Simulation summary

Within transition-state theory on ωB97M-V//r2SCAN+rVV10, the reaction C-H* + RuO4 → C-(RuO4·H)* at a full inhibitor layer of acetic acid (bound by AcOH + OH* → C2H3O2* + H2O; 0.7 per nm²) on SiOCH, modeled as methylated amorphous SiO2 with 2.8 Si-CH3 and 1.4 OH per nm² (10 Pa gas pressure, 1.45 nm² cell) (remark: not checked against measurements; its electronic state is in doubt; one patch of a glass that a learned potential made; the slab may have a lower form; with estimated vibrations) is found to have an Arrhenius activation energy of the surface reaction starting from the adsorbed state at 250 °C of 1.26 eV, a log10 of the rate constant from the adsorbed state in s⁻¹ at 250 °C of -0.3, a common logarithm of the rate coefficient for the reverse process (per second) at 250 °C of -13.4 and a log10 of the forward turnover frequency in s⁻¹ at 250 °C, neglecting the reverse reaction of -6.8.
Within DFT-PBEsol, wurtzite GaN with Sc on 33.3% of the cation sites ((0001) film at +1% biaxial strain, one quasi-random Ga32Sc16N48 cell, lowest unconstrained path found for polarization reversal in 48 formula units) (remark: not checked against measurements) is found to have a polarization reversal barrier of 74.2 meV per formula unit.
Within DFT-HSE06, interstitial H in non-crystalline In-Zn oxide of metal ratio In:Zn = 2:1 (simulation cell of 168 atoms, sample ID 6) (remark: a learned potential made the glass; not checked against measurements; the RPA puts such levels lower in energy) is found to have an E_c − E(+1/-1) between the ground-state sites of the two charge states (q = -1: hydride only) of -1.23 eV and a trap depth below E_C of the (+1/-1) level, with the energetically preferred site taken for each charge of -0.88 eV.
Within rev-vdW-DF2//r2SCAN+rVV10, the reaction N-SiH3* + H → N-SiH2* + H2 (hydrogen abstraction by a radical; following N-H* + SiH3(NiPr2) → N-SiH3* + HNiPr2; the grafted Si is bonded to one NH of the surface) on β-Si3N4(0001) surface with 6.0 NH2/nm² and 6.0 NH/nm² (1.50 nm² surface cell) (remark: not checked against measurements; no saddle was found) is found to have an energetic span of the reaction path, desorption included (largest rise from any state to a later one) of 0.05 eV.
Within RPBE on r2SCAN geometries, an extra Cu atom in amorphous W2N (relaxed from the largest voids, mean over sites) (remark: not checked against measurements; a learned potential made the glass; the glass settled further at some sites) is found to have a solution energy with bulk copper as the reference state of 0.98 eV.
Within DFT (LDA), Ge-substituted anatase TiO2 (4 Ge on Ti sites per 8 formula units) (single SQS, zero stress, space group P2221, ideal anatase axes with a ≤ b, single domain at 0 K and constant strain) (remark: the same calculation in r2SCAN+rVV10 missed its lab check) is found to have a minimum eigenvalue of the total (electronic + ionic) dielectric tensor of 14.2, a second-largest eigenvalue of the total (electronic + ionic) dielectric tensor of 20.8 and a maximum principal static relative permittivity of 22.4.
Within transition-state theory on rev-vdW-DF2//r2SCAN+rVV10 (no better than guessing on published processes), the initial uptake of bis(ethylcyclopentadienyl)ruthenium after the inhibitor bis(dimethylamino)dimethylsilane (100 Pa; a full layer wherever it stays) on unterminated Ru(0001) vs. β-Si3N4(0001) functionalized with OH at 6.0/nm² and NH at 6.0/nm² (under 10 Pa of precursor) (remark: this method missed its lab check on sticking probabilities; first steps on ideal surfaces, not a film's selectivity; the slab has a lower form; this approach missed its lab check on selectivity; uptake on Ru(0001) is rough; uptake on hydroxylated Si3N4 may be too low) is found to have a log₁₀ of the uptake-rate ratio of Ru(0001) to hydroxylated Si3N4 at 150 °C of 15.3, a log₁₀ of the uptake-rate ratio of Ru(0001) to hydroxylated Si3N4 at 250 °C of 11.1 and a log₁₀ of the uptake-rate ratio of Ru(0001) to hydroxylated Si3N4 at 350 °C of 8.3.
Within r2SCAN+rVV10, the reaction SnCl2(g) + H* → SnHCl2* (insertion in a surface bond) at a surface Ge atom next to Si on H-saturated Si(001)-(2×1) surface (2.36 nm² supercell) is found to have a TS bond length of the new Sn-Ge bond of 2.75 Å, a TS bond length of the new Sn-H bond of 1.89 Å, a TS bond length of the scissile Ge-H bond of 2.12 Å and a lower bound on the magnitude of the TS imaginary frequency of 253 cm⁻¹.
an interstitial H atom near the interface of Al2O3 with GaN(0001) (z = 3.7 Å into the a-Al2O3 from interface 1, GaN Ga face (0001) against amorphous Al2O3, coordination 1 O (q = +1) and 1 Al (q = -1)) was studied in DFT-HSE06 (remark: one site in one model; a metastable level; this method missed its lab check), where its thermodynamic charge transition level ε(0/-1) referenced to the GaN valence band maximum equals 1.02 eV, its depth of the (0/-1) level below the GaN conduction band minimum equals 2.19 eV, its (0/-1) charge transition level above the a-Al2O3 VBM equals 1.83 eV and its (0/-1) charge transition level below the CBM of amorphous Al2O3 equals 3.61 eV.
C40 VSi2 in P6222 was studied in r2SCAN+SOC (remark: not checked against measurements), where its total Fermi surface area, summed over both spins equals 17.4 Å⁻², its average Fermi velocity equals 2.87 ×10⁵ m/s and its electronic density of states at the Fermi energy, N(E_F) equals 0.645 states/(eV atom).
rutile TiO2 with 1 Mg for Ti and 1 O vacancy in 8 formula units (lowest arrangement found, (110) film clamped to the lattice of IrO2, space group Cm, the ideal rutile cell's axes a ≤ b) was studied in r2SCAN+rVV10 (remark: not checked against measurements; for one orientation of the dopants), where its a-axis length equals 4.491 Å, its b-axis length equals 4.491 Å, its unit-cell edge length c equals 3.161 Å, its cell volume per formula unit equals 31.86 Å3 and its largest departure of a unit-cell angle from 90° equals 1.9 deg.
The point defect Sc_Si in 4H-SiC (4H, Si(k) site, q = -1, defect concentration 1×10²⁰ cm⁻³, free-carrier scattering neglected) was studied in HSE06 (partly with r2SCAN force constants) + T-matrix and Boltzmann transport (remark: the same calculation in r2SCAN missed its lab check on dopants that give free carriers; the defect's scattering is probably a little low; from a small supercell, whose images affect the defect strongly), where its phonon thermal conductivity normal to the c-axis at 300 K equals 236 W/m·K and its κ_ph(300 K) along c equals 198 W/m·K.
the gas-phase ion-pair formation e⁻ + Se(tBu)Cl → Se(tBu)⁺ + Cl⁻ + e⁻ was studied in PBE0-D3(BJ)//ωB97X-D3(BJ) (remark: not checked against measurements), where its thermodynamic energy threshold E_thr at 0 K equals 7.57 eV.
One NH3 molecule in p-OSG (SiCOH) with 2 CH3 per 3 Si (cell composition Si27C18O45H54) (at one supercell's bottleneck, with a closest H–H contact of 2.29 Å and its centre 2.45 Å from the nearest atom of the empty host) was studied in rev-vdW-DF2 on r2SCAN+rVV10 geometries (remark: not checked against measurements; the glass is a bond-switching model; the top is approximate, as no saddle converged), where its permeation barrier (highest point on the lowest-barrier path through the glass, relative to the free gas) equals -0.22 eV and its energy barrier for diffusion along the easiest path through the glass (highest point minus lowest-energy site) equals 0.21 eV.
an isolated neutral Be–Zn atom pair (for the lowest-energy unrestricted determinant found) was studied in scalar-relativistic CCSD(T) (remark: unlike r2SCAN's), where its twice the total spin projection (2S_z) at 1.6 Å equals 0.00.
Within HSE06 ΔSCF on r2SCAN geometries, an O atom (neighbours Zn at 1.99 Å (which has 4 O), Zn at 2.03 Å (4 O), Ga at 2.09 Å (5 O), In at 2.19 Å (6 O); 3.19 Å from the defect) at an O vacancy holding two H (charge 0; as two H on metals; the missing O was bonded to 1 In, 1 Ga and 2 Zn; nearest metals Ga at 1.9 Å, Zn at 2.1 Å, Zn at 3.1 Å, In at 3.3 Å and In at 3.4 Å) in amorphous InGaZnO4 (cooled at 270 K/ps) (remark: not checked against measurements; a learned potential made the glass; includes a lasting rearrangement of the glass) is found to have an O 1s core-level binding energy shift relative to the O average in the defect-free film of 0.24 eV.
Within optB88-vdW//rev-vdW-DF2, the reaction Ni(Me-amd)* → Ni* + Me-amd* on Al/Ni-terminated NiAl(110) precovered with 4.3 CN per nm² (0.94 nm² cell, Me-amd: N,N'-dimethylacetamidinate) (remark: the same calculation in rev-vdW-DF2 missed its lab check on clean surfaces' barriers; the layer rearranges into a higher form than its reference, and a lower one may exist; the saddle has no imaginary mode on a rigid slab; the search may have missed a lower arrangement of the layer) is found to have an E_TS − E(separately adsorbed products) of 0.61 eV.
Iron impurity on a silicon site at a pure-edge Lomer dislocation in Si in Fd-3m (Burgers vector 1/2⟨110⟩, line along ⟨110⟩, glide plane (001), core structure: 5/7 ring, one defect per 15.4 Å of line) was studied in DFT-r2SCAN (remark: the crystal between the cell's cores is strongly sheared), where its nearest-neighbor distance of Fe at the dislocation core, charge state -1 equals 2.47 Å, its Löwdin charge on Fe at the dislocation core in charge state -1 equals 1.03 e, its m_Hirshfeld(Fe) at the dislocation core, q = -1 equals 3.71 μB, its core-centre distance of the minimum-energy site, charge -1 equals 3.0 Å and its excess Voronoi volume, in the undecorated dislocation core, of the lowest-energy site for defect charge -1 equals 20.7 %.
Within harmonic transition-state theory on RPBE//rev-vdW-DF2, the dehydrogenation of NH3* to NH2* by adsorbed N,N'-dimethylacetamidinate to form the adsorbed amidine on Ru(10-15) (HMe-amd: N,N'-dimethylacetamidine, Me-amd: N,N'-dimethylacetamidinate) is found to have a log10 of the forward rate coefficient in s⁻¹ per surface site at 200 °C, for unit coverages of the reactants of 2.1, a log10 of the forward rate coefficient in s⁻¹ per surface site at 300 °C, for unit coverages of the reactants of 3.7, a log10 of the forward rate coefficient in s⁻¹ per surface site at 400 °C, for unit coverages of the reactants of 4.9 and a log10 of the reverse reaction rate per site in s⁻¹ at unit coverages and 300 °C of 7.0.
A nearest-neighbor C_Ge–P_Ge pair in Ge (at the measured lattice, charge -1, atom: Ge with 1 C at 1.94 Å and 3 Ge at 2.45 to 2.51 Å, 1.9 Å from the defect) was studied in r2SCAN ΔSCF (remark: such values missed their lab check; one k-point can split like atoms by about 0.3 eV), where its Ge 2p core-level shift (CLS) referenced to the ideal bulk crystal equals -0.15 eV, its Ge 2p BE shift due to initial-state effects, relative to the perfect lattice equals -0.23 eV and its final-state term of the Ge 2p CLS (referenced to the defect-free bulk) equals 0.08 eV.
Within HSE06 at r2SCAN's lattice, a nearest-neighbor C_O–H_i pair in HfZrO4 in Pc (polar ortho. phase, Hf and Zr (001) planes stacked alternately, O site of coordination number 4, net charge -1, C1 defect symmetry) is found to have a length of the defect's C-H bond of 1.099 Å.
Within HSE06 on r2SCAN geometries, a Ga atom (bonded to 4 O; 3.40 Å from the defect) at interstitial H (charge +1; as a hydroxyl; nearest metals Ga at 2.5 Å, Ga at 2.6 Å, Ga at 2.9 Å, Ga at 3.0 Å and Ga at 3.3 Å) in amorphous-phase Ga2O3 (remark: such values missed their lab check; a learned potential made the glass) is found to have a ⁷¹Ga C_Q of 18.9 MHz.
Within DFT-r2SCAN, interstitial fluorine at the (210)[001] Σ5 symmetric tilt grain boundary of L1₂ Al3Sc (A = 1.12 nm² per solute) (remark: not checked against measurements) is found to have a Rice-Wang change in cleavage work per impurity atom (negative when embrittling), impurity at its minimum-energy site on either cleaved surface of -1.59 eV, a work of separation with solute minus that without, per area (solute at the most stable site of either fracture surface) of -0.23 J/m^2 and an energy to transfer the solute from an interstitial site in bulk Al3Sc to its most stable site on either fracture surface of -2.67 eV.
Within ωB97M-V/SMD//B3LYP-D4 with no outer waters, the aqueous conversion of [AsO2(HO2)2]⁻ (distorted tetrahedral, singlet, ligand bound by 2 O, protonated at O ×2) to [AsO(HO2)2(OH)2]⁻ (trigonal bipyramidal, singlet, ligand bound by 2 O, protonated at O ×2) (balanced by liquid water; ligand, in any protonation state: peroxide) (remark: not checked against measurements) is found to have a ΔG⦵ at 25 °C of 9.0 kJ mol⁻¹.